Relaxed structures from a DFT study of interstitial Zr at the Lomer edge dislocation in Si (Fd-3m)

They can include metastable forms and reference structures, such as a clean host or a free molecule. Learned potentials proposed many of the starting structures, and made any amorphous part.

The defect in the dipole's cell (Si560Zr, charge +1, net moment 1 μB), relaxed in r2SCAN:
561
Lattice="19.118 -19.3038 -1.9265 19.1181 19.3038 1.9234 0 0 15.3992" pbc="T T T"
Si 21.315 -15.771 0.033
Si 15.914 -11.663 0
Si 19.66 -11.695 0.005
Si 23.488 -11.709 0.003
Si 12.154 -11.568 -0.004
Si 25.464 -10.361 0
Si 10.215 -10.302 -0.002
Si 14.063 -10.285 -0.002
Si 17.798 -10.296 0.001
Si 21.577 -10.312 0
Si 8.257 -6.468 -0.001
Si 12.103 -6.463 -0.001
Si 15.82 -6.299 -0.001
Si 19.527 -6.182 -0.001
Si 23.391 -6.161 -0.002
Si 27.321 -6.064 -0.002
Si 31.199 -6.109 -0.002
Si 10.177 -5.233 -0.001
Si 6.468 -5.014 0
Si 13.888 -5.016 -0.001
Si 17.573 -4.806 -0.001
Si 21.392 -4.799 -0.001
Si 33.231 -4.831 -0.002
Si 25.278 -4.743 -0.002
Si 29.264 -4.615 -0.002
Si 8.981 -1.237 -0.001
Si 11.368 -1.236 0
Si 34.437 -1.039 -0.003
Si 31.93 -0.901 -0.002
Si 5.362 -0.751 0.001
Si 14.98 -0.762 -0.001
Si 18.863 -0.706 -0.001
Si 22.748 -0.669 -0.002
Si 1.574 -0.574 0.001
Si 26.709 -0.561 -0.003
Si 19.34 -17.128 0.073
Si 17.557 -15.682 0.084
Si 18.849 -18.57 1.913
Si 23.439 -13.095 1.939
Si 15.847 -12.971 1.928
Si 10.2 -9.016 1.921
Si 14.052 -9 1.922
Si 17.786 -8.964 1.926
Si 29.293 -8.962 1.928
Si 21.56 -8.93 1.927
Si 25.448 -8.934 1.927
Si 8.263 -7.749 1.922
Si 12.124 -7.741 1.922
Si 15.892 -7.61 1.924
Si 23.477 -7.555 1.926
Si 19.63 -7.545 1.925
Si 27.369 -7.499 1.929
Si 10.17 -3.986 1.923
Si 6.55 -3.708 1.923
Si 13.792 -3.713 1.922
Si 17.384 -3.452 1.923
Si 21.213 -3.43 1.923
Si 25.149 -3.349 1.925
Si 29.225 -3.186 1.95
Si 8.48 -2.468 1.924
Si 11.864 -2.475 1.922
Si 4.938 -2.087 1.927
Si 15.396 -2.095 1.923
Si 19.198 -2.05 1.924
Si 23.057 -2.022 1.925
Si 27.039 -1.915 1.93
Si 7.953 1.899 1.926
Si 12.461 1.891 1.925
Si 16.47 2.018 1.924
Si 20.34 2.051 1.923
Si 24.151 2.092 1.921
Si 27.71 2.442 1.895
Si 31.114 2.407 1.907
Si 10.209 3.103 1.924
Si 14.36 3.333 1.924
Si 6.089 3.376 1.934
Si 18.316 3.429 1.924
Si 22.156 3.454 1.923
Si 33.06 3.631 1.862
Si 25.772 3.694 1.909
Si 29.417 3.942 1.903
Si 8.263 7.475 1.926
Si 12.132 7.46 1.925
Si 16.045 7.552 1.924
Si 19.893 7.555 1.924
Si 23.628 7.621 1.922
Si 27.402 7.738 1.919
Si 10.194 8.904 1.925
Si 14.056 8.904 1.924
Si 17.96 8.94 1.924
Si 21.731 8.984 1.923
Si 25.472 9.005 1.922
Si 23.648 13.014 1.924
Si 16.013 13.074 1.924
Si 19.929 13.131 1.924
Si 17.978 14.428 1.925
Si 21.876 14.506 1.924
Zr 18.091 17.594 1.927
Si 17.666 -14.372 1.993
Si 21.449 -14.431 1.959
Si 19.602 -13.023 1.955
Si 33.262 -3.542 2.007
Si 35.187 -2.119 2.04
Si 31.423 -2.042 1.993
Si 3.997 2.08 1.955
Si 34.828 2.149 1.964
Si 19.211 -17.229 3.846
Si 12.155 -11.584 3.83
Si 10.218 -10.312 3.837
Si 14.052 -10.281 3.849
Si 8.265 -6.475 3.849
Si 12.105 -6.465 3.846
Si 15.819 -6.297 3.848
Si 19.528 -6.179 3.849
Si 23.396 -6.154 3.849
Si 10.182 -5.233 3.847
Si 6.479 -5.018 3.846
Si 13.888 -5.015 3.847
Si 17.574 -4.805 3.848
Si 21.395 -4.797 3.849
Si 8.997 -1.241 3.849
Si 11.379 -1.242 3.849
Si 5.402 -0.757 3.85
Si 14.981 -0.763 3.849
Si 18.86 -0.706 3.849
Si 22.739 -0.666 3.849
Si 35.877 -0.692 3.842
Si 31.968 -0.577 3.825
Si 7.543 0.549 3.849
Si 12.846 0.541 3.849
Si 16.794 0.666 3.849
Si 20.675 0.709 3.849
Si 24.553 0.761 3.85
Si 34.132 0.784 3.827
Si 28.156 1.233 3.844
Si 30.538 1.228 3.849
Si 14.233 4.728 3.85
Si 18.133 4.799 3.848
Si 21.956 4.81 3.847
Si 25.649 5.005 3.834
Si 33.086 4.966 3.805
Si 29.363 5.204 3.827
Si 16.126 6.152 3.85
Si 19.998 6.187 3.848
Si 23.714 6.298 3.841
Si 27.437 6.448 3.836
Si 31.292 6.428 3.824
Si 17.947 10.332 3.848
Si 21.717 10.329 3.844
Si 25.456 10.296 3.845
Si 19.856 11.746 3.843
Si 23.606 11.689 3.844
Si 22.036 15.891 3.827
Si 20.272 17.39 3.84
Si 17.419 -15.807 3.853
Si 21.234 -15.842 3.852
Si 15.898 -11.659 3.852
Si 19.662 -11.679 3.873
Si 23.49 -11.704 3.861
Si 25.466 -10.359 3.856
Si 17.789 -10.297 3.851
Si 21.581 -10.303 3.861
Si 27.328 -6.063 3.862
Si 31.212 -6.117 3.88
Si 33.261 -4.867 3.926
Si 25.286 -4.739 3.852
Si 29.275 -4.622 3.874
Si 1.562 -0.644 3.861
Si 26.685 -0.55 3.85
Si 3.624 0.709 3.863
Si 10.205 4.562 3.851
Si 6.196 4.762 3.861
Si 8.253 6.037 3.855
Si 12.167 6.017 3.851
Si 14.037 10.328 3.855
Si 16.009 11.692 3.858
Si 12.102 11.769 3.86
Si 18.07 15.834 3.853
Si 18.854 -18.574 5.774
Si 17.603 -14.455 5.773
Si 21.409 -14.473 5.773
Si 19.555 -13.074 5.773
Si 23.412 -13.119 5.772
Si 15.838 -12.976 5.774
Si 10.209 -9.035 5.772
Si 14.044 -8.997 5.773
Si 17.781 -8.961 5.773
Si 29.299 -8.963 5.786
Si 21.569 -8.912 5.774
Si 25.454 -8.928 5.778
Si 8.273 -7.76 5.772
Si 12.12 -7.739 5.772
Si 15.888 -7.608 5.773
Si 19.629 -7.543 5.773
Si 23.486 -7.544 5.775
Si 27.376 -7.498 5.783
Si 10.189 -3.991 5.774
Si 6.578 -3.719 5.774
Si 13.802 -3.715 5.773
Si 17.391 -3.451 5.773
Si 21.222 -3.427 5.773
Si 33.447 -3.375 5.777
Si 25.17 -3.339 5.774
Si 29.311 -3.126 5.774
Si 8.501 -2.475 5.774
Si 11.877 -2.475 5.773
Si 4.982 -2.093 5.774
Si 15.402 -2.095 5.773
Si 19.204 -2.048 5.774
Si 23.066 -2.017 5.774
Si 35.553 -2.031 5.779
Si 27.068 -1.899 5.775
Si 31.575 -1.907 5.77
Si 7.943 1.897 5.775
Si 12.457 1.889 5.774
Si 16.465 2.017 5.774
Si 3.959 2.052 5.784
Si 20.328 2.052 5.773
Si 24.128 2.096 5.773
Si 34.554 2.113 5.768
Si 27.651 2.471 5.768
Si 31.035 2.467 5.773
Si 10.202 3.101 5.774
Si 14.356 3.332 5.774
Si 6.061 3.359 5.779
Si 18.309 3.43 5.774
Si 22.14 3.457 5.773
Si 25.728 3.718 5.771
Si 32.95 3.723 5.768
Si 29.344 3.982 5.769
Si 8.265 7.478 5.78
Si 12.133 7.459 5.779
Si 16.048 7.553 5.775
Si 19.895 7.555 5.772
Si 23.63 7.618 5.766
Si 27.403 7.731 5.762
Si 10.197 8.904 5.781
Si 14.058 8.903 5.781
Si 17.964 8.942 5.774
Si 21.734 8.984 5.767
Si 25.475 9.002 5.766
Si 23.657 13.015 5.762
Si 16.078 13.088 5.787
Si 19.952 13.128 5.756
Si 18.054 14.495 5.808
Si 21.895 14.517 5.759
Si 19.21 -17.229 7.701
Si 17.419 -15.807 7.693
Si 21.234 -15.842 7.694
Si 15.896 -11.659 7.695
Si 19.66 -11.68 7.673
Si 23.486 -11.707 7.685
Si 12.154 -11.582 7.717
Si 25.463 -10.366 7.692
Si 10.217 -10.31 7.709
Si 14.05 -10.28 7.698
Si 17.788 -10.297 7.696
Si 21.579 -10.304 7.685
Si 8.275 -6.479 7.697
Si 12.112 -6.467 7.699
Si 15.824 -6.297 7.699
Si 19.533 -6.178 7.698
Si 23.405 -6.15 7.699
Si 31.265 -6.065 7.698
Si 27.352 -6.042 7.698
Si 10.19 -5.235 7.699
Si 6.492 -5.025 7.698
Si 13.893 -5.016 7.699
Si 17.578 -4.805 7.698
Si 21.4 -4.796 7.698
Si 33.328 -4.769 7.698
Si 25.298 -4.734 7.699
Si 29.315 -4.585 7.698
Si 9.001 -1.242 7.698
Si 11.383 -1.243 7.699
Si 5.409 -0.759 7.699
Si 14.982 -0.763 7.698
Si 1.546 -0.686 7.699
Si 18.859 -0.706 7.699
Si 22.737 -0.665 7.699
Si 35.913 -0.662 7.697
Si 31.982 -0.554 7.698
Si 26.683 -0.546 7.698
Si 7.545 0.547 7.699
Si 12.847 0.541 7.699
Si 3.613 0.688 7.699
Si 16.794 0.666 7.698
Si 20.673 0.71 7.698
Si 24.549 0.764 7.699
Si 34.116 0.775 7.697
Si 28.145 1.24 7.698
Si 30.528 1.237 7.698
Si 10.2 4.559 7.7
Si 14.231 4.726 7.699
Si 6.183 4.754 7.698
Si 18.131 4.799 7.699
Si 21.95 4.813 7.698
Si 25.629 5.021 7.698
Si 33.039 5.026 7.697
Si 29.336 5.229 7.698
Si 8.243 6.029 7.698
Si 12.164 6.013 7.7
Si 16.125 6.151 7.699
Si 19.995 6.189 7.698
Si 23.698 6.312 7.699
Si 27.413 6.468 7.699
Si 31.253 6.47 7.697
Si 14.054 10.338 7.705
Si 17.964 10.328 7.702
Si 21.726 10.327 7.69
Si 25.461 10.29 7.693
Si 16.039 11.698 7.714
Si 19.869 11.748 7.692
Si 23.613 11.689 7.689
Si 12.109 11.765 7.723
Si 18.292 15.89 7.711
Si 22.108 15.855 7.697
Si 20.312 17.277 7.692
Si 18.848 -18.57 9.635
Si 17.665 -14.372 9.553
Si 21.447 -14.433 9.587
Si 23.437 -13.098 9.607
Si 15.846 -12.97 9.62
Si 19.601 -13.024 9.591
Si 10.201 -9.016 9.627
Si 14.052 -9 9.625
Si 17.787 -8.963 9.621
Si 29.296 -8.966 9.609
Si 21.561 -8.93 9.617
Si 25.449 -8.936 9.615
Si 8.265 -7.748 9.628
Si 12.125 -7.74 9.626
Si 15.893 -7.609 9.623
Si 23.478 -7.556 9.619
Si 19.632 -7.545 9.621
Si 27.371 -7.503 9.611
Si 10.188 -3.99 9.624
Si 6.579 -3.72 9.623
Si 13.802 -3.716 9.624
Si 17.391 -3.451 9.623
Si 21.221 -3.428 9.623
Si 33.446 -3.375 9.618
Si 25.17 -3.339 9.622
Si 29.311 -3.126 9.622
Si 8.5 -2.474 9.623
Si 11.877 -2.476 9.625
Si 4.982 -2.094 9.624
Si 15.402 -2.095 9.623
Si 19.204 -2.049 9.623
Si 23.066 -2.018 9.623
Si 35.553 -2.032 9.615
Si 27.068 -1.899 9.621
Si 31.575 -1.907 9.625
Si 7.942 1.896 9.623
Si 12.457 1.889 9.624
Si 16.465 2.017 9.624
Si 3.959 2.051 9.614
Si 20.328 2.052 9.624
Si 24.128 2.097 9.624
Si 34.554 2.114 9.625
Si 27.651 2.472 9.627
Si 31.035 2.467 9.623
Si 10.201 3.099 9.623
Si 14.357 3.331 9.624
Si 6.061 3.359 9.618
Si 18.309 3.43 9.624
Si 22.14 3.458 9.624
Si 25.727 3.718 9.626
Si 32.95 3.723 9.626
Si 29.343 3.982 9.627
Si 8.26 7.469 9.621
Si 12.136 7.458 9.624
Si 16.052 7.551 9.625
Si 19.901 7.554 9.625
Si 23.628 7.624 9.629
Si 27.399 7.736 9.632
Si 10.191 8.89 9.623
Si 14.064 8.903 9.624
Si 17.972 8.936 9.625
Si 21.732 8.993 9.626
Si 25.471 9.01 9.628
Si 23.679 12.997 9.622
Si 16.11 13.121 9.624
Si 19.976 13.11 9.624
Si 18.109 14.493 9.624
Si 21.924 14.494 9.623
Si 19.339 -17.128 11.475
Si 21.314 -15.772 11.514
Si 17.557 -15.683 11.462
Si 15.914 -11.663 11.548
Si 19.66 -11.695 11.54
Si 23.488 -11.71 11.541
Si 25.464 -10.363 11.543
Si 14.063 -10.285 11.55
Si 17.798 -10.296 11.546
Si 21.577 -10.312 11.544
Si 15.822 -6.298 11.549
Si 19.529 -6.182 11.547
Si 23.394 -6.16 11.544
Si 27.326 -6.066 11.533
Si 31.21 -6.119 11.515
Si 33.26 -4.868 11.469
Si 17.575 -4.806 11.548
Si 21.395 -4.798 11.547
Si 25.284 -4.743 11.542
Si 29.274 -4.624 11.521
Si 8.996 -1.241 11.548
Si 11.379 -1.242 11.55
Si 5.402 -0.758 11.549
Si 14.981 -0.763 11.548
Si 18.86 -0.707 11.548
Si 22.739 -0.666 11.548
Si 1.561 -0.644 11.538
Si 26.685 -0.549 11.545
Si 7.542 0.549 11.549
Si 12.846 0.541 11.549
Si 3.624 0.709 11.536
Si 16.795 0.665 11.548
Si 20.675 0.709 11.548
Si 24.553 0.761 11.547
Si 30.538 1.228 11.546
Si 10.204 4.559 11.547
Si 14.234 4.727 11.549
Si 6.194 4.759 11.538
Si 18.135 4.799 11.55
Si 8.251 6.031 11.545
Si 12.168 6.013 11.547
Si 16.128 6.151 11.549
Si 14.052 10.338 11.544
Si 17.963 10.329 11.547
Si 16.038 11.698 11.535
Si 12.107 11.763 11.525
Si 18.292 15.889 11.538
Si 12.153 -11.568 11.551
Si 10.215 -10.301 11.551
Si 8.263 -6.469 11.552
Si 12.107 -6.464 11.55
Si 10.183 -5.232 11.551
Si 6.477 -5.014 11.554
Si 13.89 -5.015 11.55
Si 35.876 -0.692 11.551
Si 31.968 -0.577 11.571
Si 34.131 0.785 11.566
Si 28.156 1.233 11.55
Si 21.958 4.811 11.551
Si 25.647 5.008 11.56
Si 33.085 4.967 11.589
Si 29.361 5.207 11.567
Si 20.001 6.188 11.551
Si 23.712 6.303 11.555
Si 31.291 6.43 11.57
Si 27.435 6.452 11.559
Si 21.722 10.332 11.558
Si 25.456 10.299 11.555
Si 23.609 11.695 11.558
Si 19.865 11.752 11.557
Si 22.108 15.855 11.55
Si 20.313 17.277 11.554
Si 33.263 -3.543 13.388
Si 29.225 -3.187 13.445
Si 35.186 -2.116 13.354
Si 31.424 -2.042 13.402
Si 3.996 2.079 13.444
Si 34.828 2.149 13.43
Si 18.053 14.497 13.442
Si 18.881 -18.275 13.474
Si 17.657 -14.427 13.472
Si 21.444 -14.444 13.472
Si 23.434 -13.1 13.472
Si 15.869 -12.976 13.473
Si 19.587 -13.047 13.472
Si 10.201 -9.016 13.475
Si 14.053 -8.999 13.474
Si 17.788 -8.966 13.473
Si 29.293 -8.963 13.467
Si 21.562 -8.931 13.472
Si 25.448 -8.936 13.47
Si 8.264 -7.748 13.476
Si 12.125 -7.74 13.474
Si 15.894 -7.61 13.473
Si 23.477 -7.556 13.471
Si 19.631 -7.546 13.472
Si 27.368 -7.5 13.467
Si 10.171 -3.985 13.475
Si 6.55 -3.706 13.477
Si 13.793 -3.713 13.475
Si 17.385 -3.452 13.473
Si 21.213 -3.431 13.472
Si 25.148 -3.352 13.469
Si 8.481 -2.467 13.473
Si 11.865 -2.474 13.477
Si 4.939 -2.085 13.473
Si 15.396 -2.095 13.473
Si 19.198 -2.05 13.473
Si 23.056 -2.022 13.471
Si 27.038 -1.916 13.464
Si 7.952 1.898 13.472
Si 12.461 1.89 13.474
Si 16.47 2.018 13.473
Si 20.34 2.052 13.474
Si 24.151 2.093 13.476
Si 27.709 2.444 13.498
Si 31.114 2.408 13.487
Si 10.209 3.102 13.474
Si 14.361 3.332 13.474
Si 6.088 3.374 13.465
Si 18.317 3.429 13.474
Si 22.156 3.454 13.475
Si 33.06 3.631 13.531
Si 25.772 3.696 13.486
Si 29.417 3.943 13.491
Si 8.263 7.474 13.469
Si 12.133 7.458 13.469
Si 16.047 7.553 13.473
Si 19.895 7.556 13.476
Si 23.628 7.622 13.477
Si 27.402 7.739 13.477
Si 10.195 8.902 13.467
Si 14.057 8.903 13.467
Si 17.963 8.942 13.474
Si 21.732 8.986 13.478
Si 25.472 9.007 13.477
Si 23.656 13.018 13.486
Si 16.077 13.088 13.462
Si 19.95 13.13 13.493
Si 21.893 14.52 13.49
Si 12.844 0.541 15.399
Si 7.525 0.557 15.399
Si 16.796 0.665 15.398
Si 20.681 0.707 15.398
Si 3.631 0.792 15.399
Si 24.569 0.755 15.398
Si 35.519 1.01 15.397
Si 30.692 1.116 15.396
Si 28.251 1.167 15.396
Si 10.206 4.562 15.398
Si 14.233 4.728 15.398
Si 6.194 4.758 15.398
Si 18.134 4.799 15.399
Si 21.957 4.81 15.399
Si 25.644 5.013 15.398
Si 33.078 5.013 15.396
Si 29.362 5.216 15.397
Si 8.252 6.036 15.398
Si 12.168 6.017 15.397
Si 16.126 6.152 15.398
Si 19.998 6.187 15.399
Si 23.709 6.303 15.398
Si 27.432 6.454 15.398
Si 31.278 6.455 15.397
Si 14.036 10.328 15.393
Si 17.947 10.332 15.401
Si 21.716 10.329 15.402
Si 25.456 10.298 15.4
Si 16.008 11.692 15.39
Si 19.856 11.747 15.405
Si 23.605 11.69 15.402
Si 12.102 11.769 15.388
Si 18.072 15.839 15.397
Si 22.037 15.892 15.422
Si 20.272 17.39 15.407
